Crystal; Space group; System; Theory; Remark; ΔH_f [eV/atom]; measured
Hg2 Mg1 Te3; P-3m1; -; PBEsol+D3(BJ); -; -0.26; -
Al5 Co4 Ir1; P4/mmm; -; LDA; -; -0.74; -
CaLa2TiO6; R-3; -; MACE-MPA-0 (machine-learned potential); -; -3.43; -
Cd1 F6 Hf1; P-3; -; BEEF-vdW; doubtful: it includes the strain energy of another functional's geometry; -3.18; -
Ge4 Nb2 Ti1 Zr3; Amm2; -; HSE06; -; -0.83; -
Ge3 Mg6 Si1; Immm; -; r2SCAN; -; -0.14; -
scheelite-type CaMoO4; I41/a; -; PBEsol; -; -2.63; formation enthalpy = -1541.4 kJ/mol (single crystal, 298 K)
C1 Ta1 V2; Cmcm; -; PBEsol; -; -0.42; -
Al1 As2 Ga3 P2; R3m; -; PBEsol; -; -0.38; -
CaTiN2O8; P-3; -; r2SCAN; -; -1.29; -
Pb1 Pt1 Sr1; P-6m2; -; SCAN+rVV10; doubtful: it includes the strain energy of another functional's geometry; -0.77; -
Cd1 N2 Ti1; I-42d; -; r2SCAN; -; -0.89; -
Ag2 Cd1 S1 Sn1 Te3; Cm; Cm ordering, 50% unlike pairs; HSE06; -; -0.34; -
Cu7 Ni2; Immm; -; PBEsol; -; 0.01; -
Al7 Bi3 P2 Sb2; Cm; -; OFR2; doubtful: it includes the strain energy of another functional's geometry; -0.19; -
Se8 Zn9; Fm-3m; -; r2SCAN; doubtful: it includes the strain energy of another functional's geometry; -0.53; -